{"formula": "Ga2O3 (amorphous)", "case": "O atom (bonded to 3 Ga; 3.95 Å from the defect) (the lower in shift of 2 such) at interstitial H (charge +1; as a hydroxyl; nearest metals Ga at 2.4 Å, Ga at 2.5 Å, Ga at 2.7 Å, Ga at 3.0 Å and Ga at 3.5 Å)", "xc": "r²SCAN", "remark": "not checked against measurements; a learned potential made the glass; includes a lasting rearrangement of the glass; without the cell's charged background, about 0.2 eV higher per unit of positive charge; with the core hole its sign may differ", "initial-state O 1s binding-energy shift (relative to its element's mean in the defect-free film) [eV]": -0.44, "initial-state O 1s binding-energy shift (relative to the same atom without the defect) [eV]": -0.02}
{"formula": "solid Cu3(C9H24N3Si2)2(hmds) (C9H24N3Si2 has SMILES CN(C)C(=N[Si](C)(C)C)[N-][Si](C)(C)C)", "case": "molecular solid, space group: C2/c, formula units per primitive cell: 2", "xc": "r2SCAN+rVV10//rev-vdW-DF2", "remark": "the same calculation in rev-vdW-DF2 missed its lab check on differences between like compounds; melting and decomposition are ignored", "log10 of the vapor pressure in Pa (25 °C)": -11.4, "log10 of the vapor pressure in Pa (200 °C)": -0.1, "log10 of the vapor pressure in Pa (250 °C)": 1.7, "log10 of the vapor pressure in Pa (300 °C)": 3.1, "sublimation temperature at a vapor pressure of 1 Torr [K]": 538}
{"formula": "InGaZnO4 (amorphous)", "case": "O atom (bonded to 2 In, 1 Ga and 1 Zn; 2.59 Å from the defect) at an O vacancy (charge +2; the missing O was bonded to 2 Ga and 1 Zn; nearest metals Zn at 2.1 Å, Ga at 2.4 Å, Zn at 2.9 Å, Ga at 2.9 Å and In at 3.1 Å)", "xc": "r²SCAN", "remark": "such values missed their lab check; a learned potential made the glass", "quadrupole coupling C_Q of ¹⁷O [MHz]": -2.20, "field-gradient asymmetry η": 0.13}
{"formula": "a-InGaO (In:Ga = 1:2)", "case": "O atom (bonded to 1 In and 2 Ga; 3.64 Å from the defect) at interstitial H (charge -1; as a hydroxyl; nearest metals Ga at 2.5 Å, Ga at 2.5 Å, Ga at 2.5 Å, Ga at 2.6 Å and In at 2.8 Å)", "xc": "LAK on r2SCAN geometries", "remark": "such values missed their lab check; a learned potential made the glass; metals trap two of the electrons, and in HSE06 such forms are almost never as stable as charge +1; includes a lasting rearrangement of the glass", "quadrupole coupling C_Q of ¹⁷O [MHz]": 3.97}
{"formula": "surface step Ir(acac)(CO)2* → Ir(acac)(CO)* + CO* on H-precovered Ir(211) (5.5 H/nm²)", "case": "1.82 nm² cell, acac: acetylacetonate", "xc": "harmonic transition-state theory on rev-vdW-DF2", "remark": "this method missed its lab check on clean surfaces' barriers; may be too fast, as any rise to the separated fragments isn't counted", "log10 of the reaction probability per collision from the gas (300 °C, if the layer doesn't block it)": 0.0}
{"formula": "reaction Ru(C6H6)(tmm)* → Ru(C6H6)* + tmm* on Ru(0001) precovered with 7.5 NH per nm²", "case": "1.59 nm² cell, tmm: trimethylenemethane", "xc": "rev-vdW-DF2", "remark": "the layer has a lower arrangement that the search missed; the barrier may be too high, as the path starts above the reactants' lowest state", "Ru-C distance in the transition state (breaking bond) [Å]": 2.26, "magnitude of the transition state's imaginary frequency (rigid slab) [cm-1]": 44, "net Bader charge on the adsorbate in the transition state [e]": -0.43, "zero-point correction to the forward barrier [eV]": -0.10}
{"formula": "ruthenium monosilicide (RuSi)", "sg": "Pm-3m", "case": "isotropic in-plane tensile strain, (111) orientation, out-of-plane lattice spacing optimized", "xc": "r²SCAN", "remark": "not checked against measurements; in r2SCAN an instability sets in before the peak", "ideal biaxial strength (first peak of the true stress) [GPa]": 36.2, "engineering biaxial strain at the peak stress [%]": 20, "ratio of the ideal strength to the biaxial modulus": 0.109}
{"formula": "HfB2", "sg": "P6/mmm", "case": "Cr on Hf's site, rich limits set by the pure elements or spontaneous vacancies, ignoring other compounds", "xc": "PBEsol on r2SCAN geometries", "remark": "not checked against measurements; may not be converged with the cell's size", "solution energy (Hf-rich, Cr from bulk Cr) [eV]": 3.42, "solution energy (B-rich, Cr from bulk Cr) [eV]": 0.19}